First-principles data

| compound | space group | system | functional | remark | result | measured |
|---|---|---|---|---|---|---|
| K2AuCoO4 | Pm, #6 | - | r2SCANh | - | maximum site-projected spin moment 1.714 μB | - |
| TiHfCAs | P63mc, #186 | - | DFT-PBEsol | - | incompressibility 179 GPa | - |
| Ge3PO4F3 | P1 | - | DFT-PBEsol | doubtful | volume 16.6 Å³ per atom | - |
| HfMoPt4 | Pmmm, #47 | - | WC | - | DOS within ~0.2 eV of E_F 0.567 states/eV per atom | - |
| Cu3Ge | Pm-3m, #221 | - | PET-OMat-S (machine-learned potential) | - | formation energy per atom 0.02 eV/atom | - |
| Hg6S5Se | C222, #21 | - | PET-OMat-S+D3(BJ) (machine-learned potential) | - | lowest ω_opt(Γ) (< 0 if imaginary) 22.56 cm^-1 | - |
| LiAg3TiSeS3 | R3m, #160 | - | PBEsol+U | - | incompressibility 35 GPa | - |
| Y2Cl2I3Br | P1, #1 | - | r2SCAN+D3(BJ) | - | reciprocal of the direction-averaged inverse hole effective mass 1.237 mₑ; Γ-point frequency of the computational cell's topmost phonon branch 257.9 cm^-1; mixing energy relative to YClBr2 and YClI2 in the C2/m structure 1.708 meV per atom | - |
| Mg2La3Ag | P4/mmm, #123 | - | DFT-r2SCAN | - | resistivity ρ at 300 K 73.2 μΩ cm | - |
| KGeO3 | P4mm, #99 | at the lattice parameters of KSnO3 | r2SCAN-L | - | theoretical E_g 0.00 eV | - |
| ZrFeRhGa | F-43m | at 12 GPa | DFT-PBEsol | - | lowest ω_opt(Γ) (< 0 if imaginary) 215.1 cm^-1 | - |
| Ba2MgF6 | I4/mmm, #139 | (001) in-plane biaxial strain of +0.75% | HSE06+BSE | doubtful: the reference from which the result counts may be unsound | binding energy of the first direct exciton 1.200 eV | - |
| In4N2PSb | Cm, #8 | - | SevenNet-l3i5 (machine-learned potential) | - | Hill shear modulus 18.05 GPa; isotropic Young's modulus in the Voigt–Reuss–Hill (VRH) scheme 49.51 GPa; Voigt-Reuss-Hill Poisson ratio ν_VRH 0.371; Vickers hardness H_V from an empirical formula 2.725 GPa; longitudinal wave speed c_L in a polycrystal 3.873 km s⁻¹; transverse acoustic velocity v_T in polycrystalline form 1.751 km s⁻¹ | - |
| TiAuZnSn | Pmmm | - | DFT-HSE06 | - | volume 17.5 Å³ per atom | - |
| KAgO2 | C2/c, #15 | +1.5% biaxial (001) strain at constant perpendicular cell length | r2SCAN+D4 | - | total (electronic + ionic) dielectric constant 6.2 | - |
| 27R-SiC | - | +3% strain along [1-100], no Poisson relaxation | DFT-HSE06 | - | theoretical E_g 2.74 eV | unstrained SiC (6H, P63mc): band gap = 2.9 eV (300 K, indirect) |
| Cd2OSe | P3m1, #156 | under 1 GPa pressure | DFT-PBEsol | - | volume 21.2 Å³ per atom | - |
| Sr4ZnAl | P4/mmm, #123 | - | PET-OMat-S (machine-learned potential) | - | Hill shear modulus 12.41 GPa; isotropic Young's modulus in the Voigt–Reuss–Hill (VRH) scheme 30.24 GPa; elastic tensor component C11 37.23 GPa; elastic tensor component C12 11.26 GPa; elastic tensor component C13 10.22 GPa; elastic tensor component C33 25.99 GPa | - |
| NaLiSrSiO4 | I-4 | - | DFT-r2SCAN | - | total (electronic + ionic) dielectric constant 9.4 | - |
| NbTa2W3 | P-3m1, #164 | - | rev-vdW-DF2 | doubtful: it includes the strain energy of another functional's geometry | formation energy per atom -0.06 eV/atom | - |
| YCoAl5 | P4/mmm, #123 | ε_[100] = +1%, uniaxial | DFT-r2SCAN | - | c lattice constant 6.818 Å; crystallographic density D_x 3.906 g/cm³; nearest-neighbor distance averaged over all atoms 2.603 Å; minimum first-shell distance around Al 2.448 Å; first-shell Al bond distance (max.) 2.999 Å; mean transverse strain ε_trans -0.158 % | - |
| Ga5P3Sb2 | R3m | +1% biaxial strain in the (11-20) plane | DFT-r2SCAN | - | cell length a 4.075 Å; c lattice constant 50.19 Å; crystallographic density D_x 4.766 g/cm³; nearest-neighbor distance averaged over all atoms 2.441 Å; minimum first-shell distance around P 2.363 Å; first-shell P bond distance (max.) 2.468 Å | - |
| Cs2AgRhF6 | Fm-3m, #225 | - | SevenNet-0 (machine-learned potential) | - | incompressibility 45 GPa | - |
| ZrPt2Se6 | P-3m1 | at 8 GPa | HSE06+D3(BJ) | - | DOS within ~0.2 eV of E_F 0.113 states/eV per atom | - |